Compound; Space group; Case; Method; Remark; Maximum zone-center phonon frequency (no LO-TO splitting) [cm-1]
V₂CPb; P6₃/mmc; fixed V₂CSn cell; GGA-PBEsol; without LO-TO splitting; 729